First-principles data

Mg$_5$S$_2$SeTe$_2$ (space group No. 119) | DFT (PBE) | static dielectric constant: 8
MoTiAgAl$_6$ (space group No. 3), under 7.5 GPa pressure | DFT (PBEsol) | electronic density of states near the Fermi level (within about 0.2 eV): 0.677 states/eV per atom
ScTaO$_4$ (space group No. 2) | LAK (remark: doubtful: it includes the strain energy of another functional's geometry) | E$_{form}$: -3.5 eV atom⁻¹
Li$_2$NbPO$_6$ (space group No. 146) | MACE-MPA-0 (machine-learned potential) | lowest optical phonon frequency at Γ (imaginary shown as negative): 140.8 cm^-1
InGa$_2$P$_3$ (space group No. 119) | HSE06@PBE | calculated minimum direct energy gap: 2.019 eV
ScBiFe$_2$O$_6$ (space group No. 146), ε$_{biax}$ = -4.5% in the (0001) plane | DFT-LDA (remark: doubtful: the run may have ended in a false, metastable or unconverged electronic or spin state) | V/N: 10 Å3/atom
InGaNAs (space group No. 160) | PBE+D3(BJ) | V/N: 19 Å3/atom
Ga5P4As (space group R3m) | PET-OMat-S (machine-learned potential) | incompressibility: 72 GPa
V (space group Im-3m), +1.5% biaxial strain in the (110) plane | EAM (force field) | strain energy: 3.828 meV atom⁻¹ | mean biaxial stress (tension positive): 2.911 GPa
NiPd (space group No. 166) | r2SCAN meta-GGA | V/N: 13 Å3/atom
TaZrN$_2$ (space group No. 156) | r2SCAN meta-GGA | calculated energy band gap: 0.0 eV
ScMo$_2$Cr (space group No. 10), ε$_{biax}$ = -1% in the (100) plane | MACE-MPA-0 (machine-learned potential) | strain energy: 2.349 meV atom⁻¹ | mean biaxial stress (tension positive): -2.408 GPa
In$_2$PAs (space group No. 31) | PET-OMat-S (machine-learned potential) | G$_{VRH}$: 28.25 GPa | polycrystalline Young's modulus (Hill): 71.88 GPa | ν (Hill average): 0.272 | empirically predicted hardness H$_V$: 4.266 GPa | longitudinal sound velocity v$_l$ (polycrystalline): 4.259 km s⁻¹ | aggregate shear-wave velocity V$_S$: 2.383 km s⁻¹
Au$_3$Ag$_2$In$_2$Sb$_3$ (space group No. 6) | r2SCAN meta-GGA | E$_{form}$: 0.0 eV atom⁻¹
Pb$_5$Se$_4$Te (space group No. 12) | DFT (PBEsol) (remark: doubtful: the gap is so narrow that the bands may be inverted) | hole conductivity effective mass (directional harmonic mean): 0.089 mₑ
lithium aluminum diselenide (space group R$\bar{3}$m) | PET-OMat-S (machine-learned potential) | E$_{form}$: -1.0 eV atom⁻¹
ZrTi$_2$PtSi$_4$ (space group No. 6), +3% strain along the [010] axis, no transverse cell relaxation | DFT (PBE) | electronic density of states near the Fermi level (within about 0.2 eV): 0.466 states/eV per atom | strain energy: 9.044 meV atom⁻¹ | axial stress under uniaxial loading (tensile positive): 6.141 GPa
ScGeSe$_2$I (space group No. 119), ε$_{biax}$ = -0.8% in the (001) plane | DFT (PBEsol) | strain energy: 0.775 meV atom⁻¹ | mean biaxial stress (tension positive): -0.537 GPa
KLiSe (space group P4/nmm) | DFT (PBEsol) (remark: without LO-TO splitting) | top zone-centre optical mode: 370 cm^-1
Sn3GeSi2N8 (space group Pm), +1.5% biaxial strain in the (001) plane | SevenNet-0 (machine-learned potential) | V/N: 14 Å3/atom
NaLiCu$_2$O$_4$ (space group No. 2) | DFT (PBE) (remark: doubtful) | hole conductivity effective mass (directional harmonic mean): 2.948 mₑ
MoSiC$_2$ (space group No. 160) | DFT (PBEsol) | lowest optical phonon frequency at Γ (imaginary shown as negative): 135.2 cm^-1
ZrHfSiGe (space group Pmm2) | PET-OMat-S (machine-learned potential) | E$_{form}$: -0.5 eV atom⁻¹
AlIn$_4$GaTe$_3$Se$_3$, atomically thin sheet, biaxial in-plane strain ε = -0.75% | HSE06@PBE (remark: doubtful) | E$_{vac}$ − E$_{CBM}$: 3.6 eV
CdHgZn$_2$S$_4$ (space group No. 8) | AM05 | calculated minimum direct energy gap: 1.025 eV
hexagonal CrSi$_2$ | GW (G0W0@PBE) | calculated minimum direct energy gap: 0.646 eV; vs experiment: smallest direct gap 0.67 eV (optical absorption)
TlAlPAs (space group No. 156) | SevenNet-0 (machine-learned potential) | V/N: 26 Å3/atom
CdZn$_4$S$_5$ (space group No. 160), ε$_{biax}$ = -2.4% in the (0001) plane | PET-OMAD-S (machine-learned potential) | V/N: 20 Å3/atom
LiAg$_2$Bi (space group No. 225) | DFT (PBE) (remark: doubtful) | electronic density of states near the Fermi level (within about 0.2 eV): 0.173 states/eV per atom
Sn$_2$GeSiO$_8$ (space group No. 6), ε$_{biax}$ = +1.5% in the (001) plane | rigid-ion Morse (force field) | V/N: 11 Å3/atom
Hf$_8$C$_3$N$_3$ (space group No. 12), ε$_{biax}$ = -2% in the (001) plane | optB88-vdW | electronic density of states near the Fermi level (within about 0.4 eV): 0.430 states/eV per atom
W6GaAl (space group Pm-3), +2.4% uniaxial strain along [110], other dimensions held | DFT (PBEsol) | electronic density of states near the Fermi level (within about 0.2 eV): 0.408 states/eV per atom | strain energy: 11.69 meV atom⁻¹ | axial stress under uniaxial loading (tensile positive): 10.15 GPa